tetragonal CaMgNiGa₂ [P4/mmm, tetragonal], pressure: 6 GPa / DFT-PBEsol / volume: 18.2 Å³/atom
cubic Rb₂LiAlH₆ [Fm-3m, cubic] / DFT (LDA) / volume: 12.1 Å³/atom
monoclinic K₂TiBr₄I₂ [C2/m, monoclinic], pressure: 6 GPa / DFT-PBEsol / volume: 26.6 Å³/atom
rhombohedral La₂AlTe [R-3m, rhombohedral] / DFT-r2SCAN / volume: 33.8 Å³/atom
tetragonal ordered Mg₀.₂Cd₀.₈O [I4/m, tetragonal], +1% uniaxial deformation along [100] / DFT-HSE06 / volume: 12.5 Å³/atom
V2Au3Zn [P4/mmm] / PET-OMat-S (machine-learned potential) (remark: not the ground state) / volume: 16.0 Å³/atom
monoclinic Al₂Se₃S₂ [Cm, monoclinic], -2% uniaxial deformation along [010] / DFT-PBEsol / volume: 22.0 Å³/atom
monoclinic Na₂AuCoO₄ [Pm, monoclinic], pressure: 4 GPa / DFT-PBEsol / volume: 12.6 Å³/atom